Relaxed structures from a DFT study of Si on Al's site next to a vacancy of Al in AlN (P63mc)

They can include metastable forms and reference structures, such as a clean host or a free molecule. Learned potentials proposed many of the starting structures, and made any amorphous part.

A periodic cell (Al78N80Si, charge -2), relaxed in HSE06:
159
Lattice="-12.4285 0 0 6.2142 -5.3817 9.9579 -1.5536 13.4542 0" pbc="T T T"
Al -6.233 1.782 0.016
Al -10.876 4.495 0.005
Al -7.768 4.484 0.001
Al -12.427 7.195 0.016
Al -9.323 7.195 0.015
Al -6.218 7.178 0.006
Al -3.103 7.183 0.001
Al -7.777 9.869 0.008
Al -4.661 9.867 0.003
Al -1.539 9.871 0.006
Al -6.231 12.545 0.021
Al -3.097 12.547 0.018
Al -10.873 9.874 0.072
Al -9.328 12.545 0.073
Al -12.408 12.567 0.063
N -4.629 -0.913 1.912
N -1.573 -0.909 1.912
N -7.6 -0.805 1.857
N -11.06 -0.673 1.883
N -9.431 1.755 1.933
N -6.223 1.827 1.911
N -3.098 1.792 1.881
N 0.07 1.803 1.942
N -10.874 4.499 1.904
N -7.777 4.464 1.903
N -4.655 4.489 1.878
N -1.563 4.469 1.876
N -9.291 7.144 1.907
N -0.029 7.143 1.909
N -6.212 7.166 1.903
N -3.107 7.18 1.899
N -10.876 9.661 1.856
N -7.754 9.854 1.902
N -4.656 9.853 1.903
N -1.548 9.882 1.903
Al -7.774 0.842 2.492
Si -10.901 0.884 2.483
Al -4.675 0.883 2.467
Al -1.552 0.879 2.475
Al -9.34 3.59 2.494
Al -6.207 3.594 2.484
Al -3.112 3.579 2.469
Al 0.001 3.62 2.484
Al -10.873 6.308 2.485
Al -7.766 6.267 2.493
Al -4.656 6.278 2.477
Al -1.563 6.266 2.48
Al -9.347 8.987 2.486
Al -6.22 8.968 2.492
Al -3.091 8.979 2.49
Al 0.031 8.981 2.487
Al -4.66 11.65 2.496
Al -7.798 11.669 2.485
Al -1.524 11.689 2.491
N 1.543 0.917 4.281
N -6.198 -1.8 4.401
N -3.104 -1.798 4.399
N -0.008 -1.792 4.393
N -7.769 0.912 4.394
N -4.66 0.896 4.38
N -1.554 0.898 4.379
N -9.326 3.589 4.389
N -6.209 3.597 4.386
N -3.11 3.585 4.375
N -0.003 3.599 4.382
N -7.762 6.27 4.393
N -4.658 6.278 4.378
N -1.562 6.271 4.384
N 1.555 6.281 4.392
N -9.308 8.956 4.401
N -6.21 8.964 4.395
N -3.104 8.97 4.391
N -0.011 8.957 4.399
N -9.32 -1.795 4.816
Al -7.768 -0.906 4.969
Al -4.663 -0.902 4.977
Al -1.553 -0.902 4.978
Al 1.561 -0.913 4.961
Al -9.314 1.791 4.964
Al -6.215 1.795 4.968
Al -3.113 1.792 4.968
Al -0.012 1.806 4.959
Al -7.764 4.483 4.98
Al -4.658 4.489 4.976
Al -1.562 4.486 4.974
Al 1.552 4.495 4.979
Al -9.316 7.179 4.982
Al -6.211 7.171 4.978
Al -3.108 7.177 4.977
Al -0.005 7.178 4.976
Al -7.775 9.869 4.978
Al -4.658 9.864 4.979
Al -1.542 9.869 4.979
Al 1.556 9.866 4.97
N 3.107 -3.665 6.917
N -6.213 -3.591 6.886
N -3.106 -3.588 6.876
N -0.001 -3.588 6.884
N -7.703 -0.86 6.911
N -4.648 -0.894 6.886
N -1.566 -0.894 6.881
N 1.487 -0.846 6.89
N -6.205 1.807 6.869
N -3.107 1.795 6.867
N -0.001 1.804 6.857
N 3.095 1.792 6.864
N -7.768 4.481 6.874
N -4.656 4.491 6.868
N -1.556 4.48 6.865
N 1.553 4.484 6.877
N -9.311 7.159 6.888
N -6.21 7.169 6.872
N -3.11 7.175 6.873
N -0.008 7.159 6.877
Al 3.107 -1.794 7.246
Al -6.204 -1.793 7.476
Al -3.108 -1.797 7.473
Al -0.009 -1.79 7.473
Al -7.757 0.906 7.468
Al -4.661 0.902 7.469
Al -1.555 0.899 7.463
Al 1.542 0.907 7.483
Al -6.206 3.595 7.471
Al -3.11 3.591 7.471
Al -0.005 3.594 7.466
Al 3.108 3.589 7.467
Al -7.757 6.274 7.482
Al -4.659 6.28 7.497
Al -1.561 6.273 7.473
Al 1.552 6.281 7.474
Al -6.213 8.963 7.459
Al -3.108 8.967 7.476
Al -0.005 8.953 7.481
Al 3.112 8.956 7.482
N -4.656 -4.482 9.343
N 3.102 -1.795 9.293
N -6.221 3.591 9.349
N -3.097 3.588 9.348
N -1.571 -4.476 9.364
N 1.537 -4.496 9.384
N 4.679 -4.49 9.395
N -6.204 -1.803 9.386
N -3.111 -1.797 9.383
N -0.009 -1.799 9.372
N -4.66 0.904 9.371
N -1.553 0.897 9.364
N 1.552 0.91 9.376
N 4.661 0.911 9.369
N 0.002 3.586 9.364
N 3.108 3.592 9.366
N -7.756 6.278 9.375
N -4.666 6.281 9.377
N -1.553 6.265 9.351
N 1.555 6.279 9.371
Al -3.122 -3.604 9.947
Al 3.103 -3.576 9.916
Al 1.566 -0.908 9.917
Al 4.642 -0.904 9.909
Al -6.191 -3.6 9.956

A periodic cell (Al78N80Si, charge +1, net moment 3 μB), relaxed in HSE06:
159
Lattice="-12.4285 0 0 6.2142 -5.3817 9.9579 -1.5536 13.4542 0" pbc="T T T"
Al -12.45 1.781 0.003
Al -9.364 1.784 0.025
Al -6.158 1.821 0.025
Al -3.102 1.806 -0.001
Al -10.883 4.484 0
Al -12.433 7.166 -0.001
Al -7.78 9.81 0.019
Al -1.538 9.862 0
Al -6.161 12.591 0.021
Al -3.108 12.577 0.006
N -10.893 -0.894 1.79
N -4.653 -0.891 1.904
N -1.558 -0.891 1.897
N -9.332 1.79 1.902
N -6.205 1.801 1.907
N -3.109 1.794 1.898
N -0.003 1.788 1.895
N -10.877 4.48 1.898
N -7.771 4.477 1.898
N -4.659 4.486 1.896
N -1.554 4.48 1.899
N -9.324 7.175 1.897
N -6.216 7.169 1.898
N -3.105 7.177 1.896
N -0.003 7.167 1.9
N -10.881 9.856 1.897
N -7.771 9.857 1.903
N -4.663 9.867 1.9
N -1.555 9.87 1.895
N -7.763 -0.891 2.14
Al -10.885 0.903 2.486
Al -4.656 0.902 2.507
Al -1.561 0.901 2.496
Al -7.764 0.954 2.508
Al -9.326 3.596 2.494
Al -6.21 3.603 2.498
Al -3.11 3.589 2.491
Al -0.002 3.588 2.488
Al -10.876 6.276 2.487
Al -7.772 6.275 2.486
Al -4.658 6.278 2.485
Al -1.556 6.275 2.488
Al -9.329 8.963 2.494
Al -6.212 8.958 2.487
Al -3.11 8.966 2.487
Al -0.004 8.958 2.48
Al -10.91 11.631 2.458
Al -7.72 11.631 2.503
Al -4.656 11.657 2.494
Al -1.575 11.655 2.475
N -9.339 -1.789 4.365
N -6.209 -1.799 4.398
N -3.107 -1.793 4.389
N 0.006 -1.784 4.366
N -7.767 0.908 4.399
N -4.661 0.898 4.398
N -1.557 0.897 4.391
N 1.552 0.886 4.374
N -9.322 3.586 4.392
N -6.213 3.593 4.397
N -3.113 3.586 4.389
N 0.003 3.581 4.384
N -7.77 6.276 4.387
N -4.659 6.279 4.382
N -1.556 6.277 4.392
N 1.557 6.276 4.386
N -9.323 8.969 4.393
N -6.218 8.968 4.384
N -3.109 8.97 4.391
N 0 8.97 4.376
Al -7.773 -0.897 4.967
Al -4.657 -0.894 4.988
Al -1.554 -0.896 4.977
Al 1.55 -0.896 4.987
Al -9.328 1.796 4.983
Al -6.209 1.802 4.991
Al -3.108 1.797 4.986
Al -0.003 1.791 4.978
Al -7.768 4.487 4.986
Al -4.659 4.492 4.991
Al -1.554 4.476 4.967
Al 1.551 4.484 4.978
Al -9.32 7.172 4.978
Al -6.212 7.17 4.966
Al -3.112 7.171 4.975
Al 0.004 7.176 4.962
Al -7.768 9.857 4.983
Al -4.668 9.866 4.969
Al -1.548 9.87 4.958
Al 1.55 9.866 4.968
N -6.209 -3.595 6.889
N -3.121 -3.594 6.872
N 0.007 -3.583 6.855
N 3.108 -3.584 6.869
N -7.769 -0.9 6.869
N -4.662 -0.899 6.882
N -1.556 -0.905 6.878
N 1.554 -0.897 6.878
N -6.214 1.797 6.884
N -3.108 1.794 6.884
N 0 1.788 6.876
N 3.105 1.795 6.88
N -7.766 4.493 6.894
N -4.658 4.498 6.892
N -1.554 4.474 6.861
N 1.551 4.484 6.88
N -9.314 7.173 6.886
N -6.211 7.176 6.858
N -3.112 7.171 6.891
N 0.009 7.182 6.86
Al -1.551 6.275 7.405
Al -6.216 8.948 7.445
Al -3.104 8.966 7.407
Al -6.216 -1.795 7.463
Al -3.111 -1.801 7.463
Al 0 -1.796 7.464
Al 3.108 -1.792 7.465
Al -7.768 0.896 7.465
Al -4.662 0.897 7.469
Al -1.556 0.894 7.467
Al 1.553 0.898 7.469
Al -6.209 3.592 7.478
Al -3.11 3.592 7.465
Al -0.003 3.584 7.462
Al 3.107 3.591 7.468
Al -7.751 6.289 7.455
Al -4.669 6.293 7.518
Al 1.554 6.278 7.458
Al 0.001 8.972 7.452
Al 3.102 8.97 7.46
N -1.546 -4.249 9.286
N -1.332 6.156 9.284
N -4.676 -4.6 9.398
N 1.564 -4.478 9.361
N 4.654 -4.482 9.363
N -6.209 -1.816 9.367
N -3.126 -1.816 9.367
N 0.005 -1.784 9.365
N 3.108 -1.791 9.365
N -4.665 0.889 9.369
N -1.563 0.891 9.369
N 1.558 0.902 9.367
N 4.659 0.888 9.365
N -6.222 3.571 9.375
N -3.126 3.599 9.368
N 0.002 3.575 9.366
N 3.115 3.604 9.369
N -7.71 6.341 9.403
N -4.873 6.27 9.382
N 1.578 6.28 9.365
Al -1.562 -0.906 9.956
Al 1.562 -0.886 9.956
Al 4.662 -0.901 9.957
Al -3.119 1.794 9.954
Al -0.002 1.78 9.956
Al 3.113 1.799 9.954
Al -4.68 4.509 9.956
Al 1.551 4.482 9.957
Si -6.211 7.152 9.955

A periodic cell (Al78N80Si, charge +2), relaxed in HSE06:
159
Lattice="-12.4285 0 0 6.2142 -5.3817 9.9579 -1.5536 13.4542 0" pbc="T T T"
Al -12.431 1.794 0.001
Al -3.11 1.793 0.001
Al -12.429 7.171 0.006
Al -3.11 7.174 0.002
Al -10.869 9.872 0.009
Al -7.766 9.87 0.003
Al -4.665 9.872 0.02
Al -1.554 9.87 0
Al -12.422 12.562 0.01
Al -9.319 12.558 0.006
Al -6.217 12.556 0.003
Al -3.113 12.56 0.009
N -10.876 -0.897 1.905
N -7.767 -0.898 1.905
N -4.659 -0.903 1.9
N -1.555 -0.895 1.904
N -9.321 1.795 1.901
N -6.214 1.785 1.884
N -3.11 1.794 1.902
N 0.001 1.803 1.913
N -10.883 4.489 1.868
N -7.772 4.482 1.921
N -4.654 4.492 1.885
N -1.55 4.485 1.907
N -9.334 7.169 1.896
N -6.206 7.181 1.881
N -3.106 7.181 1.898
N 0.005 7.171 1.913
N -10.875 9.865 1.904
N -7.767 9.859 1.902
N -4.659 9.868 1.906
N -1.554 9.864 1.896
Al -9.337 3.593 2.409
Al -6.205 3.582 2.425
Al -7.762 6.285 2.426
Al -10.877 0.892 2.481
Al -7.764 0.895 2.477
Al -4.661 0.892 2.483
Al -1.557 0.899 2.488
Al -3.108 3.586 2.478
Al 0.006 3.597 2.452
Al -10.878 6.264 2.454
Al -4.658 6.282 2.478
Al -1.559 6.282 2.482
Al -9.324 8.967 2.483
Al -6.212 8.97 2.491
Al -3.106 8.973 2.494
Al 0 8.972 2.486
Al -10.875 11.659 2.488
Al -7.767 11.657 2.489
Al -4.661 11.663 2.496
Al -1.555 11.659 2.488
N -9.644 3.515 4.334
N -6 3.465 4.311
N -7.765 6.507 4.315
N -9.324 -1.796 4.389
N -6.219 -1.8 4.391
N -3.102 -1.788 4.393
N -0.001 -1.798 4.389
N -7.779 0.906 4.387
N -4.657 0.885 4.389
N -1.544 0.914 4.391
N 1.546 0.89 4.386
N -3.082 3.588 4.386
N 0.069 3.645 4.414
N 1.544 6.167 4.419
N -4.651 6.283 4.386
N -1.556 6.281 4.385
N -9.338 8.951 4.388
N -6.208 8.978 4.391
N -3.104 8.973 4.391
N 0.007 8.953 4.389
Al -7.771 -0.908 4.977
Al -4.659 -0.912 4.982
Al -1.549 -0.893 4.979
Al 1.549 -0.914 4.979
Al -9.332 1.729 5.004
Al -6.216 1.731 5.005
Al -3.108 1.791 4.98
Al 0.007 1.78 4.985
Al -4.605 4.519 5.003
Al -1.568 4.51 4.986
Si 1.477 4.513 5.004
Al -9.362 7.186 5.014
Al -6.154 7.205 5.008
Al -3.102 7.19 4.981
Al -0.031 7.179 4.987
Al -7.772 9.859 4.979
Al -4.651 9.878 4.983
Al -1.552 9.866 4.981
Al 1.547 9.87 4.981
N 1.547 4.491 6.765
N -6.218 -3.594 6.878
N -3.104 -3.586 6.881
N 0.002 -3.59 6.88
N 3.106 -3.589 6.877
N -7.77 -0.893 6.876
N -4.661 -0.902 6.883
N -1.55 -0.893 6.881
N 1.553 -0.899 6.877
N -6.216 1.787 6.885
N -3.106 1.797 6.88
N 0.003 1.8 6.875
N 3.106 1.792 6.876
N -4.65 4.491 6.884
N -1.55 4.49 6.873
N -9.33 7.174 6.884
N -6.204 7.182 6.887
N -3.106 7.174 6.878
N 0.001 7.17 6.874
N -7.764 4.491 7.112
Al -6.219 -1.797 7.464
Al -3.102 -1.794 7.466
Al 0 -1.797 7.468
Al 3.107 -1.795 7.468
Al -7.765 0.889 7.484
Al -4.654 0.888 7.467
Al -1.556 0.894 7.469
Al 1.547 0.884 7.471
Al -6.159 3.559 7.487
Al -3.1 3.586 7.476
Al -0.026 3.579 7.466
Al 3.071 3.555 7.472
Al -7.761 6.343 7.492
Al -4.653 6.285 7.488
Al -1.559 6.285 7.478
Al 1.546 6.301 7.479
Al -6.21 8.984 7.475
Al -3.106 8.97 7.469
Al 0 8.973 7.47
Al 3.103 8.984 7.478
N 0.011 3.599 9.348
N -4.663 -4.483 9.374
N -1.555 -4.488 9.367
N 1.557 -4.491 9.365
N 4.659 -4.487 9.373
N -6.221 -1.796 9.365
N -3.104 -1.793 9.373
N 0.001 -1.794 9.374
N 3.109 -1.795 9.366
N -4.664 0.901 9.364
N -1.551 0.901 9.374
N 1.557 0.9 9.36
N 4.658 0.9 9.377
N -6.211 3.586 9.379
N -3.104 3.591 9.369
N 3.092 3.594 9.354
N -7.768 6.286 9.379
N -4.66 6.28 9.378
N -1.553 6.278 9.37
N 1.553 6.268 9.358
Al -3.105 -3.593 9.949
Al 0.002 -3.597 9.944
Al -4.668 -0.897 9.924
Al -1.551 -0.897 9.943
Al 1.56 -0.896 9.945
Al -3.112 1.798 9.947
Al 0.009 1.8 9.944
Al 4.658 -0.9 9.956

A periodic cell (Al78N80Si, charge +2, net moment 2 μB), relaxed in HSE06:
159
Lattice="-12.4285 0 0 6.2142 -5.3817 9.9579 -1.5536 13.4542 0" pbc="T T T"
Al -12.457 1.798 0.009
Al -9.36 1.806 0.035
Al -6.153 1.824 0.028
Al -3.101 1.808 0.002
Al -10.881 4.489 0.003
Al -7.771 4.478 0.001
Al -4.65 4.496 0.004
Al -1.551 4.484 0.003
Al -12.432 7.159 0.001
Al -6.211 7.161 0.003
Al -3.101 7.18 0.001
Al -10.883 9.802 0.028
Al -7.767 9.803 0.025
Al -4.659 9.863 0.002
Al -1.544 9.853 0.008
Si -12.502 12.587 0.028
Al -6.156 12.591 0.023
Al -3.118 12.582 0.008
N -10.882 -0.89 1.789
N -4.652 -0.891 1.904
N -1.55 -0.892 1.894
N -9.329 1.792 1.905
N -6.204 1.799 1.908
N -3.105 1.793 1.9
N 0.002 1.789 1.896
N -10.874 4.483 1.899
N -7.77 4.479 1.9
N -4.656 4.486 1.903
N -1.55 4.482 1.901
N -9.322 7.179 1.898
N -6.213 7.171 1.905
N -3.102 7.179 1.903
N 0.001 7.174 1.899
N -10.876 9.863 1.899
N -7.769 9.86 1.905
N -4.659 9.869 1.902
N -1.549 9.873 1.897
N -7.769 -0.894 2.144
Al -10.881 0.919 2.501
Al -4.652 0.903 2.509
Al -1.557 0.904 2.5
Al -7.761 0.96 2.516
Al -9.324 3.602 2.499
Al -6.209 3.602 2.497
Al -3.105 3.588 2.49
Al 0.001 3.592 2.491
Al -10.873 6.277 2.489
Al -7.77 6.275 2.486
Al -4.655 6.278 2.488
Al -1.553 6.275 2.49
Al -9.318 8.961 2.506
Al -6.207 8.961 2.489
Al -3.109 8.967 2.49
Al -0.006 8.956 2.493
Al -10.913 11.625 2.499
Al -7.713 11.631 2.511
Al -4.653 11.658 2.496
Al -1.58 11.652 2.489
N -9.337 -1.788 4.38
N -6.21 -1.796 4.402
N -3.103 -1.79 4.39
N 0.011 -1.782 4.37
N -7.767 0.905 4.402
N -4.659 0.898 4.399
N -1.552 0.897 4.392
N 1.555 0.886 4.38
N -9.321 3.585 4.395
N -6.215 3.59 4.396
N -3.107 3.584 4.388
N 0.006 3.581 4.386
N -7.772 6.276 4.387
N -4.656 6.28 4.395
N -1.551 6.278 4.395
N 1.558 6.277 4.388
N -9.322 8.972 4.399
N -6.216 8.974 4.385
N -3.104 8.974 4.395
N 0.005 8.973 4.381
Al -6.219 7.176 4.947
Al -7.768 -0.894 4.98
Al -4.653 -0.891 4.989
Al -1.551 -0.893 4.982
Al 1.549 -0.891 5.001
Al -9.326 1.797 4.99
Al -6.206 1.798 4.99
Al -3.104 1.795 4.985
Al -0.001 1.793 4.983
Al -7.769 4.485 4.981
Al -4.657 4.48 4.971
Al -1.55 4.475 4.965
Al 1.553 4.484 4.98
Al -9.322 7.173 4.978
Al -3.102 7.176 4.964
Al 0.009 7.177 4.965
Al -7.767 9.861 4.987
Al -4.665 9.871 4.968
Al -1.543 9.873 4.964
Al 1.552 9.864 4.983
N -6.218 7.18 6.849
N -6.208 -3.592 6.893
N -3.119 -3.593 6.873
N 0.011 -3.581 6.859
N 3.11 -3.582 6.878
N -7.767 -0.899 6.876
N -4.659 -0.898 6.884
N -1.552 -0.904 6.881
N 1.556 -0.895 6.886
N -6.213 1.794 6.885
N -3.105 1.793 6.885
N 0.003 1.788 6.879
N 3.107 1.796 6.884
N -7.765 4.494 6.893
N -4.658 4.488 6.882
N -1.552 4.474 6.862
N 1.553 4.485 6.881
N -9.314 7.176 6.887
N -3.108 7.174 6.9
N 0.011 7.184 6.862
Al -7.759 6.288 7.433
Al -4.671 6.285 7.391
Al -1.54 6.272 7.401
Al -6.215 8.956 7.434
Al -3.099 8.979 7.402
Al -6.213 -1.791 7.466
Al -3.108 -1.795 7.463
Al 0.003 -1.793 7.47
Al 3.11 -1.79 7.473
Al -7.768 0.896 7.468
Al -4.659 0.897 7.468
Al -1.551 0.894 7.468
Al 1.555 0.9 7.476
Al -6.214 3.584 7.462
Al -3.102 3.586 7.457
Al 0.001 3.582 7.462
Al 3.106 3.59 7.467
Al 1.555 6.277 7.457
Al 0.004 8.973 7.457
Al 3.104 8.973 7.462
N -1.549 -4.249 9.287
N -4.975 6.21 9.32
N -1.332 6.152 9.284
N -4.668 -4.596 9.4
N 1.565 -4.48 9.365
N 4.66 -4.483 9.365
N -6.206 -1.81 9.369
N -3.123 -1.81 9.367
N 0.007 -1.785 9.37
N 3.111 -1.791 9.371
N -4.661 0.895 9.369
N -1.556 0.891 9.371
N 1.561 0.903 9.373
N 4.662 0.894 9.368
N -6.219 3.582 9.367
N -3.117 3.598 9.366
N 0.007 3.576 9.368
N 3.119 3.605 9.371
N -7.695 6.336 9.395
N 1.582 6.279 9.365
Al -3.109 1.783 9.957

A periodic cell (Al78N80Si, net moment 2 μB), relaxed in HSE06:
159
Lattice="-12.4285 0 0 6.2142 -5.3817 9.9579 -1.5536 13.4542 0" pbc="T T T"
Al -12.444 1.778 0.003
Al -9.352 1.769 0.04
Al -6.164 1.814 0.04
Al -3.103 1.806 0.001
Al -10.879 4.479 0
Al -7.774 4.472 0.003
Al -4.651 4.494 -0.001
Al -9.332 7.181 0
Al -6.217 7.166 0.003
Al -7.785 9.827 0.035
Al -10.899 9.901 0
Al -4.666 9.868 0.004
Al -1.537 9.866 0
Al -6.174 12.591 0.038
Al -3.114 12.578 0.014
N -10.885 -0.896 1.787
N -4.643 -0.89 1.917
N -1.553 -0.892 1.906
N -9.326 1.791 1.913
N -6.199 1.808 1.918
N -3.104 1.796 1.902
N 0.002 1.788 1.897
N -10.873 4.481 1.9
N -7.769 4.481 1.902
N -4.656 4.488 1.898
N -1.55 4.481 1.898
N -9.323 7.178 1.9
N -6.214 7.173 1.902
N -3.102 7.178 1.895
N -0.001 7.17 1.902
N -10.876 9.865 1.898
N -7.766 9.861 1.913
N -4.659 9.867 1.904
N -1.553 9.87 1.897
N -7.739 -0.88 2.071
Al -10.827 11.675 2.433
Al -10.873 0.897 2.484
Al -7.753 0.88 2.494
Al -4.658 0.9 2.511
Al -1.557 0.9 2.498
Al -9.32 3.587 2.498
Al -6.21 3.597 2.501
Al -3.107 3.589 2.491
Al 0.003 3.586 2.488
Al -10.874 6.278 2.487
Al -7.772 6.278 2.487
Al -4.657 6.28 2.485
Al -1.553 6.277 2.488
Al -9.326 8.976 2.495
Al -6.215 8.969 2.492
Al -3.106 8.968 2.487
Al 0.007 8.97 2.48
Al -7.776 11.674 2.49
Al -4.658 11.659 2.502
Al -1.558 11.658 2.476
N -9.348 -1.796 4.37
N -6.186 -1.809 4.414
N -3.097 -1.794 4.398
N 0.007 -1.785 4.37
N -7.764 0.931 4.412
N -4.657 0.899 4.405
N -1.553 0.898 4.395
N 1.553 0.887 4.377
N -9.323 3.593 4.398
N -6.211 3.6 4.4
N -3.108 3.587 4.388
N 0.003 3.583 4.386
N -7.771 6.277 4.387
N -4.657 6.279 4.381
N -1.555 6.276 4.391
N 1.556 6.278 4.388
N -9.321 8.97 4.397
N -6.211 8.966 4.387
N -3.105 8.969 4.392
N 0 8.967 4.378
Al -7.766 -0.895 4.91
Al -4.655 -0.899 4.989
Al -1.548 -0.897 4.981
Al 1.559 -0.901 4.985
Al -9.319 1.796 4.981
Al -6.212 1.804 4.99
Al -3.106 1.797 4.989
Al 0.003 1.791 4.979
Al -7.767 4.488 4.988
Al -4.657 4.492 4.989
Al -1.553 4.478 4.97
Al 1.552 4.487 4.982
Al -9.321 7.176 4.98
Al -6.213 7.172 4.963
Al -3.112 7.171 4.979
Al 0.003 7.178 4.966
Al -7.762 9.863 4.983
Al -4.664 9.865 4.973
Al -1.545 9.87 4.961
Al 1.549 9.874 4.965
N -6.219 7.178 6.849
N -6.208 -3.599 6.894
N -3.117 -3.597 6.876
N 0.006 -3.585 6.858
N 3.107 -3.587 6.873
N -7.766 -0.9 6.851
N -4.653 -0.898 6.89
N -1.552 -0.905 6.884
N 1.552 -0.895 6.882
N -6.209 1.799 6.888
N -3.104 1.795 6.888
N 0 1.791 6.879
N 3.102 1.799 6.884
N -7.766 4.495 6.897
N -4.656 4.491 6.884
N -1.554 4.478 6.864
N 1.549 4.487 6.884
N -9.318 7.172 6.888
N -3.118 7.167 6.89
N 0.004 7.182 6.863
Al -1.558 6.279 7.422
Al -6.214 8.945 7.45
Al -3.102 8.959 7.423
Al -6.217 -1.794 7.45
Al -3.108 -1.804 7.47
Al 0.003 -1.798 7.471
Al 3.115 -1.79 7.453
Al -7.766 0.891 7.451
Al -4.659 0.897 7.472
Al -1.554 0.893 7.472
Al 1.554 0.899 7.471
Al -6.206 3.592 7.483
Al -3.11 3.594 7.47
Al -0.005 3.587 7.47
Al 3.106 3.592 7.47
Al -7.752 6.291 7.462
Al -4.683 6.286 7.516
Al 1.55 6.281 7.467
Al 0.001 8.972 7.459
Al 3.102 8.97 7.462
N -1.539 -4.252 9.294
N -4.92 6.242 9.346
N -1.335 6.162 9.292
N -4.673 -4.603 9.398
N 1.564 -4.478 9.367
N 4.654 -4.481 9.366
N -6.207 -1.816 9.363
N -3.122 -1.822 9.374
N 0.009 -1.785 9.371
N 3.11 -1.791 9.361
N -4.662 0.888 9.372
N -1.562 0.891 9.373
N 1.557 0.904 9.37
N 4.659 0.885 9.36
N -6.226 3.563 9.378
N -3.126 3.602 9.37
N -0.002 3.577 9.372
N 3.113 3.606 9.372
N -7.729 6.343 9.407
N 1.573 6.284 9.371
Al 4.665 -0.903 9.953
Al -6.219 1.782 9.957
Al 3.115 1.799 9.951
Si -6.211 7.141 9.952

A periodic cell (Al78N80Si, charge -1, net moment 1 μB), relaxed in HSE06:
159
Lattice="-12.4285 0 0 6.2142 -5.3817 9.9579 -1.5536 13.4542 0" pbc="T T T"
Al -9.265 1.745 0.002
Al -6.237 1.792 -0.001
Al -6.216 7.165 0
Al -7.788 9.825 0.036
Al -10.906 9.896 0.002
Al -4.668 9.874 0
Al -6.187 12.605 0.033
Al -3.116 12.583 0.012
N -10.887 -0.899 1.787
N -4.648 -0.892 1.914
N -1.556 -0.892 1.903
N -9.325 1.793 1.904
N -6.198 1.809 1.911
N -3.104 1.797 1.9
N 0.001 1.789 1.895
N -10.878 4.485 1.901
N -7.769 4.484 1.9
N -4.651 4.493 1.897
N -1.551 4.483 1.894
N -9.324 7.179 1.9
N -6.213 7.173 1.898
N -3.102 7.18 1.888
N -0.005 7.169 1.898
N -10.881 9.856 1.899
N -7.766 9.856 1.913
N -4.661 9.868 1.897
N -1.554 9.871 1.891
N -7.748 -0.908 2.184
Al -10.863 0.9 2.47
Al -7.754 0.872 2.466
Al -4.667 0.903 2.499
Al -1.557 0.902 2.494
Al -9.32 3.581 2.483
Al -6.21 3.59 2.487
Al -3.108 3.59 2.487
Al 0.002 3.586 2.484
Al -10.876 6.278 2.485
Al -7.771 6.276 2.483
Al -4.655 6.281 2.482
Al -1.556 6.277 2.486
Al -9.328 8.977 2.497
Al -6.214 8.968 2.492
Al -3.107 8.971 2.484
Al 0.002 8.968 2.481
Al -10.837 11.665 2.455
Al -7.775 11.667 2.51
Al -4.662 11.661 2.5
Al -1.559 11.66 2.475
N -9.372 -1.811 4.388
N -6.166 -1.823 4.43
N -3.095 -1.796 4.394
N 0.001 -1.786 4.366
N -7.764 0.945 4.408
N -4.656 0.897 4.4
N -1.554 0.897 4.393
N 1.551 0.886 4.372
N -9.326 3.597 4.392
N -6.208 3.604 4.393
N -3.108 3.587 4.386
N 0.001 3.584 4.384
N -7.771 6.28 4.385
N -4.655 6.282 4.377
N -1.558 6.277 4.387
N 1.554 6.28 4.387
N -9.322 8.97 4.399
N -6.208 8.962 4.384
N -3.106 8.97 4.379
N -0.005 8.963 4.375
Al -7.768 -0.897 4.849
Al -4.648 -0.901 4.995
Al -1.55 -0.9 4.984
Al 1.549 -0.902 4.99
Al -9.318 1.797 4.971
Al -6.214 1.805 4.98
Al -3.108 1.796 4.984
Al 0.003 1.789 4.974
Al -7.766 4.488 4.98
Al -4.657 4.495 4.985
Al -1.555 4.48 4.969
Al 1.551 4.488 4.976
Al -9.321 7.177 4.98
Al -6.21 7.172 4.965
Al -3.114 7.181 4.988
Al -0.001 7.179 4.966
Al -7.756 9.857 4.992
Al -4.659 9.862 4.985
Al -1.552 9.868 4.971
Al 1.542 9.868 4.975
N -7.766 -0.9 6.828
N -6.218 7.177 6.848
N -6.207 -3.604 6.899
N -3.12 -3.598 6.873
N 0.011 -3.584 6.852
N 3.109 -3.591 6.877
N -4.649 -0.895 6.892
N -1.553 -0.904 6.885
N 1.547 -0.891 6.883
N -6.207 1.802 6.882
N -3.104 1.797 6.885
N -0.002 1.793 6.876
N 3.1 1.802 6.878
N -7.766 4.496 6.892
N -4.656 4.493 6.88
N -1.555 4.481 6.861
N 1.547 4.489 6.88
N -9.318 7.171 6.887
N -3.12 7.174 6.883
N 0.003 7.183 6.859
Al -6.219 -1.791 7.439
Al 3.117 -1.787 7.441
Al -7.766 0.887 7.433
Al -1.567 6.29 7.418
Al -3.105 -1.814 7.487
Al 0 -1.807 7.486
Al -4.66 0.897 7.47
Al -1.555 0.891 7.471
Al 1.553 0.899 7.469
Al -6.206 3.593 7.478
Al -3.111 3.597 7.467
Al -0.008 3.59 7.466
Al 3.106 3.594 7.465
Al -7.75 6.293 7.463
Al -4.673 6.295 7.52
Al 1.546 6.285 7.467
Al -6.205 8.947 7.458
Al -3.099 8.97 7.529
Al -0.006 8.976 7.466
Al 3.103 8.971 7.468
N -1.528 -4.32 9.32
N 4.658 0.886 9.349
N -4.936 6.222 9.344
N -1.328 6.152 9.283
N -4.669 -4.604 9.399
N 1.566 -4.469 9.366
N 4.655 -4.477 9.37
N -6.211 -1.813 9.357
N -3.136 -1.801 9.381
N 0.026 -1.76 9.377
N 3.115 -1.785 9.354
N -4.667 0.895 9.372
N -1.563 0.896 9.372
N 1.561 0.914 9.367
N -6.232 3.559 9.374
N -3.129 3.602 9.369
N -0.004 3.579 9.369
N 3.112 3.612 9.366
N -7.732 6.346 9.406
N 1.568 6.288 9.37
Al 4.665 -0.903 9.945
Al 3.117 1.803 9.944
Si -6.205 7.146 9.95
Al -6.216 -3.603 9.955
Al 3.103 -3.57 9.954
Al -4.665 -0.902 9.955
Al -1.559 -0.918 9.952
Al 1.565 -0.885 9.953
Al -6.223 1.782 9.951
Al -3.12 1.798 9.956
Al 4.677 4.49 9.954
